Simulation summary

We ran r2SCAN meta-GGA on Mo4Rh2Ir3 [C2/m, monoclinic] and found that its mean Mo Bader volume is 12.9 Å3, its mean Rh Bader volume is 14.7 Å3 and its mean Ir Bader volume is 16.9 Å3.